Computed values

bond scission of adsorbed CCOH that gives CCO* and H* on ruthenium (0001)
functional: rev-vdW-DF2
remark: this method missed its lab check
activation energy (E<sub>a</sub>) relative to the adsorbed reactant state: 1.05 eV

bond scission of adsorbed CH<sub>2</sub>CHCHCH<sub>2</sub>O that gives CH<sub>2</sub>CHCHCHO* and H* on iridium (211)
functional: rev-vdW-DF2
remark: this method missed its lab check
activation energy (E<sub>a</sub>) relative to the adsorbed reactant state: 0.69 eV

the reaction Mo((CH3)3CN)2(N(CH3)2)(NH3)* → Mo((CH3)3CN)2(N(CH3)2)(NH2)* + H* on Mo/N-terminated β-Mo2N(001)
functional: optB88-vdW//rev-vdW-DF2
remark: the same calculation in rev-vdW-DF2 missed its lab check; the program warned about an electronic state; only an estimate, as no saddle converged
activation energy (E<sub>a</sub>) relative to the adsorbed reactant state: 0.57 eV

the reaction chain-C6* → CCCC* + C2* on Mo(110), chain-C6: a chain of bare carbon atoms
functional: optB88-vdW//rev-vdW-DF2
remark: the same calculation in rev-vdW-DF2 missed its lab check
activation energy (E<sub>a</sub>) relative to the adsorbed reactant state: 0.62 eV

reaction Cu(dmap)2* → Cu(CH3N(CH3)CH2C(CH3)O)(dmap)* + H* on Al-terminated θ-CuAl2(001) precovered with 15.9 Al per nm², 1.83 nm² cell, dmap: 1-dimethylamino-2-propoxide
functional: optB88-vdW//rev-vdW-DF2
remark: the same calculation in rev-vdW-DF2 missed its lab check on clean surfaces' barriers; an adsorbed state may be short-lived
activation energy (E<sub>a</sub>) relative to the adsorbed reactant state: 1.50 eV

loss of one Cl atom from adsorbed SiClI to the surface, forming SiI* and Cl*, on Si-terminated NiSi<sub>2</sub>(111)
functional: optB88-vdW//rev-vdW-DF2
remark: the same calculation in rev-vdW-DF2 missed its lab check
activation energy (E<sub>a</sub>) relative to the adsorbed reactant state: 0.22 eV

loss of one H atom from adsorbed CH<sub>3</sub>N to the surface, forming CH<sub>2</sub>N* and H*, on Al-terminated Al<sub>3</sub>Ta(110)
functional: r2SCAN+rVV10//rev-vdW-DF2
remark: the same calculation in rev-vdW-DF2 missed its lab check
activation energy (E<sub>a</sub>) relative to the adsorbed reactant state: 1.39 eV

cyclo[CH<sub>2</sub>CHCHCHCHCH]* → C<sub>6</sub>H<sub>6</sub>* + H* on Rh(111)
functional: RPBE//rev-vdW-DF2
activation energy (E<sub>a</sub>) relative to the adsorbed reactant state: 0.44 eV

decomposition of NH<sub>2</sub>* into NH* and H* over Si/Ti-terminated TiSi<sub>2</sub>(131) in the C54 phase (lattice constants ordered a < b < c)
functional: RPBE//rev-vdW-DF2
activation energy (E<sub>a</sub>) relative to the adsorbed reactant state: 1.21 eV

CH<sub>3</sub>CHCH(a) → CH<sub>2</sub>CHCH(a) + H(a) on NiSi(111)-Ni/Si
functional: optB88-vdW//rev-vdW-DF2
remark: the same calculation in rev-vdW-DF2 missed its lab check
activation energy (E<sub>a</sub>) relative to the adsorbed reactant state: 1.60 eV

dissociation of SiCl<sub>2</sub>N(C(CH<sub>3</sub>)(NCH<sub>3</sub>))(CH<sub>3</sub>)* into Me-amd* and SiCl<sub>2</sub>* on Ru/Si-terminated RuSi(110) (CsCl structure), Me-amd: N,N'-dimethylacetamidinate
functional: r2SCAN+rVV10//rev-vdW-DF2
remark: the same calculation in rev-vdW-DF2 missed its lab check
activation energy (E<sub>a</sub>) relative to the adsorbed reactant state: 0.50 eV

splitting of CH<sub>3</sub>NH* into co-products CH<sub>3</sub>* and NH* on the (111) face of copper
functional: optB88-vdW//rev-vdW-DF2
remark: the same calculation in rev-vdW-DF2 missed its lab check
activation energy (E<sub>a</sub>) relative to the adsorbed reactant state: 1.68 eV

the reaction SiH2* → SiH* + H* on Sc/Si-terminated ScSi(010) (axes c < a < b)
functional: RPBE//rev-vdW-DF2
remark: the program warned about an electronic state; the barrier may be too low, as DFT didn't follow the whole path
activation energy (E<sub>a</sub>) relative to the adsorbed reactant state: 0.22 eV

the reaction COH* → OH* + C* on Si-terminated tetragonal MoSi2(112)
functional: r2SCAN+rVV10//rev-vdW-DF2
remark: the same calculation in rev-vdW-DF2 missed its lab check
activation energy (E<sub>a</sub>) relative to the adsorbed reactant state: 1.21 eV

CHOH(a) → HCO(a) + H(a) on CoSi<sub>2</sub>(110)-Co/Si
functional: RPBE//rev-vdW-DF2
activation energy (E<sub>a</sub>) relative to the adsorbed reactant state: 0.78 eV

Ta(CH<sub>3</sub>)<sub>2</sub>Cl* decomposition to Ta(CH<sub>3</sub>)Cl* and CH<sub>3</sub>* over the N-terminated (10-11) facet of epsilon-TaN
functional: optB88-vdW//rev-vdW-DF2
remark: the same calculation in rev-vdW-DF2 missed its lab check
activation energy (E<sub>a</sub>) relative to the adsorbed reactant state: 0.22 eV

the reaction MoOBr3* → MoBr3* + O* on Si-terminated Mo3Si(110)
functional: optB88-vdW//rev-vdW-DF2
remark: the same calculation in rev-vdW-DF2 missed its lab check
activation energy (E<sub>a</sub>) relative to the adsorbed reactant state: 0.84 eV